Calculations on the (100) surface of Cd2SeTe [P4/nmm] (8.3 Å film) with DFT-PBEsol yield an ionization potential of 4.7 eV.
With DFT-r2SCAN, we obtain for Zn₂HfO₄ [Pbam, orthorhombic] a lattice constant a of 5.228 Å, a lattice constant b of 9.629 Å, a lattice constant c of 3.246 Å, a density of 7.586 g/cm³, a mean distance to the nearest neighbour of 1.962 Å and a shortest distance between two atoms of 1.934 Å.
With HISS, we obtain for the (112̄0) surface plane of Sr₂CuGa [R3m, rhombohedral] (t_film = 4.3 Å) a density of states within about 0.2 eV of the Fermi level of 0.839 states/eV per atom.
Calculations on a neutral vacancy on the selenium sublattice (V_{Se}) in Pd₂SeS₃ [P2₁, monoclinic] (24-site supercell) with DFT-HSE06 yield a theoretical widest gap near the Fermi level of 0.778 eV and a theoretical gap between filled and empty levels of 0.778 eV.
With DFT-HSE06, we obtain for neutral magnesium on the platinum site (Mg_{Pt}) (next to 8 Mg and 6 Pt) in Mg₅IrPt₄ [P4/mmm, tetragonal] (40-site supercell) a density of states within about 0.4 eV of the Fermi level of 0.267 states/eV per atom.
Calculations on Y₂Rh₂In [Immm, orthorhombic] with vdW-DF3-opt1 yield a density of states within about 0.2 eV of the Fermi level of 0.626 states/eV per atom.
With DFT-HSE06, we obtain for vanadium on the niobium site in Nb₂NiSi₂ [Immm, orthorhombic] (7.14% V substitution) a density of states within about 0.4 eV of the Fermi level of 0.239 states/eV per atom.
Calculations on the (100) surface plane of Fr₂TaOCl₅ [I4mm, tetragonal] (t_film = 7.1 Å) with SOGGA yield an ionization potential of 6.5 eV.